{"compound": "gas-phase ion-pair formation e⁻ + YCl2(OMe) → YCl2⁺ + OCH3⁻ + e⁻", "method": "B2GP-PLYP-D3(BJ)//ωB97X-D3(BJ)", "remark": "not checked against measurements", "thermodynamic threshold (T = 0 K) [eV]": 10.17}
{"compound": "gaseous CBr2⁻", "system": "doublet, anion of: dibromomethylene", "method": "ωB97X-D3(BJ)", "Hirshfeld charge on C [e]": -0.36, "Hirshfeld charge on each Br atom [e]": -0.32, "Hirshfeld Nα − Nβ for the C atom": 0.81, "Hirshfeld spin population per Br atom": 0.09}
{"compound": "fluorinated monoclinic HfO2(001), with 7.6 bridging F per nm²", "system": "Cl atom (bonded to Hf of the surface) of reacted SiMe3Cl (split into C3H9Si (on O) and Cl (on Hf)), coverage 0.95 per nm²", "method": "HSE06 ΔSCF on r2SCAN+rVV10 geometries", "remark": "its lab check passed, but had no case like this; one of several forms of this termination; the surface is metastable, as it has a lower form; other products may be lower", "BE(Cl 2p3/2) relative to E_vac of the surface prior to adsorption (single-line experimental calibration) [eV]": 203.64}
{"compound": "second transition state in the aqueous cleavage of the Si-O bond of Si(OH)2F-OH by HF", "system": "3 further explicit waters, etchant at 1 mol/L, associative path; at this point: H transfer", "method": "ωB97M-V/SMD//B3LYP-D4", "Wiberg index of the scissile Si–O bond to the leaving group": 0.60, "IAO net charge q(Si) of the central atom [e]": 1.96, "partial charge on the leaving oxygen from intrinsic atomic orbital analysis [e]": -0.81}
{"compound": "gas-phase reaction P(NHMe)3 → PH(NHMe)2 + HN=CH2", "method": "r2SCAN-D4//PBE0-D3(BJ)", "remark": "not checked against measurements", "reaction enthalpy at 298 K [kJ/mol]": 134.0}
{"compound": "bare (111) face of iridium", "system": "reaction BuSH → C4H9S* + H* (by C-H scission; BuSH = butanethiol), 1.02 nm² cell, gas at 10 Pa", "method": "transition-state theory on optB88-vdW//r2SCAN+rVV10", "remark": "r2SCAN+rVV10 missed its lab check on sticking probabilities; with estimated vibrations", "log10 of the rate constant from the adsorbed state in s⁻¹ at 250 °C": 5.5}
{"compound": "free-standing monolayer 1H-MoSe2 with one Mo vacancy", "system": "in a periodic sheet of 80 atoms", "method": "r2SCAN+rVV10", "highest occupied level relative to vacuum [eV]": -5.33, "lowest unoccupied eigenvalue aligned to the vacuum level [eV]": -4.96}
{"compound": "Zr5Al4", "space_group": "P63/mcm", "system": "r2SCAN structure", "method": "DFT-HSE06", "⟨vF⟩ [×10⁵ m/s]": 3.78}
{"compound": "gaseous ScCl2(OiPr)", "system": "name: dichloro(isopropoxo)scandium", "method": "ωB97M-V//ωB97X-D3(BJ)", "O 2p character of the vertically ionized orbital [%]": 54, "C 2p character of the vertically ionized orbital [%]": 16, "Cl 3p character of the vertically ionized orbital [%]": 14, "H 1s character of the vertically ionized orbital [%]": 12, "r.m.s. radius of the orbital that loses an electron on vertical ionisation [Å]": 2.0}
{"compound": "AlHMe2 adsorbed on bare Si(100), with buckled dimers (p(2×2))", "system": "coverage 0.85 per nm², reacted: split into AlCH4 (on Si) and CH3 (on Si), 1 Al-C bond opened", "method": "ωB97M-V//r2SCAN+rVV10", "remark": "the same calculation in r2SCAN+rVV10 missed its lab check; counts from the monomer, though the vapour can be largely dimers; other products may be lower", "adsorption energy with surface reaction, referenced to the gas-phase molecule (exothermic negative) [eV]": -3.00}
{"compound": "NH adsorbed on amorphous SiO2 with 4.1 OH per nm²", "system": "coverage 0.69 per nm², reacted: NH2 (with H from the surface, on O)", "method": "HSE06-D3//r2SCAN+rVV10", "remark": "the same calculation in r2SCAN+rVV10 missed its lab check; one small patch, and a learned potential made the glass; the surface is metastable, as it has a lower form; other products may be lower", "adsorption energy with surface reaction, referenced to the gas-phase molecule (exothermic negative) [eV]": -2.00}
{"compound": "N2 on the Al-terminated (001) surface of θ-phase CuAl2", "method": "detailed balance with unit sticking on rev-vdW-DF2", "remark": "this method missed its lab check on binding energies; the surface itself rearranges", "log10(k_des/s⁻¹) at 200 °C": 12.2, "log10(k_des/s⁻¹) at 300 °C": 13.0, "log10(k_des/s⁻¹) at 400 °C": 13.5}
{"compound": "interstitial H near the interface of amorphous Al2O3 on amorphous In3GaZn2O8", "system": "5.8 Å into the amorphous Al2O3 from interface 1, bonded to 1 O at charge +1, bonded to 2 Al at charge -1", "method": "DFT-r2SCAN", "remark": "one site in one model; one charge is only metastable; its depth differs with its charge; the same calculation in HSE06 missed its lab check", "+1/0 trap level above the valence band edge of amorphous In3GaZn2O8 [eV]": 4.12, "+1/-1 trap level above the valence band edge of amorphous In3GaZn2O8 [eV]": 2.61}
{"compound": "AlMeCl2 adsorbed on Si0.5Ge0.5(100)-(2×1), with one H on each dimer atom", "system": "coverage 0.82 per nm², intact", "method": "r2SCAN+rVV10", "remark": "one random arrangement of the alloy", "min. d(Al–H), adsorbate Al to surface H [Å]": 1.83, "largest Δd(Al-Cl) on adsorption [Å]": 0.041, "largest Δd(Al-C) on adsorption [Å]": 0.010, "largest Δd(C-H) on adsorption [Å]": 0.002}
{"compound": "NH2/NH-terminated β-Si3N4(0001) with 6.0 NH2 nm⁻² and 6.0 NH nm⁻²", "system": "C atom (in C8H8O2Ru; bonded to H, 2 C and Ru; C-C 1.43 to 1.51 Å, C-Ru 2.23 Å; one of 2 alike) of the adsorbed product of the step Ru(chd)(CO)3 → Ru(chd)(CO)2* + CO (chd = 1,3-cyclohexadiene), coverage 0.67 per nm²", "method": "r2SCAN ΔSCF on r2SCAN+rVV10 geometries", "remark": "not checked against measurements; the product may have lower forms", "core-level C 1s binding-energy shift (relative to C bonded to H, 2 C and Ru in gaseous Ru(chd)(CO)3, 1.43, 1.51 and 2.22 Å from its heavy neighbours) [eV]": -2.16, "initial-state part of the C 1s shift (relative to C bonded to H, 2 C and Ru in gaseous Ru(chd)(CO)3, 1.43, 1.51 and 2.22 Å from its heavy neighbours) [eV]": -1.33, "final-state (screening) part of the C 1s shift (relative to C bonded to H, 2 C and Ru in gaseous Ru(chd)(CO)3, 1.43, 1.51 and 2.22 Å from its heavy neighbours) [eV]": -0.83}
{"compound": "InGaZnO4 (amorphous, quench rate = 270 K/ps)", "system": "In atom (neighbours O at 2.11, 2.15, 2.18, 2.34 and 2.39 Å; H at 1.91 Å; nearest metal Ga at 2.99 Å; 1.91 Å from the defect) at an O vacancy holding one H (charge 0; as H on metal; the missing O was bonded to 2 In and 2 Zn; nearest metals Zn at 1.9 Å, In at 2.0 Å, In at 2.5 Å, Zn at 2.8 Å and In at 3.5 Å)", "method": "LAK on r2SCAN geometries", "remark": "not checked against measurements; a learned potential made the glass; the isotropic part lacks core polarization; this form is never the stable one in HSE06", "isotropic part of the ¹¹⁵In hyperfine tensor [MHz]": -12.5, "A_min(¹¹⁵In) (hyperfine principal value of smallest magnitude) [MHz]": -7.9, "principal value of A(¹¹⁵In) with the second-largest magnitude [MHz]": -14.6, "¹¹⁵In HFCC (largest-magnitude principal component) [MHz]": -14.8}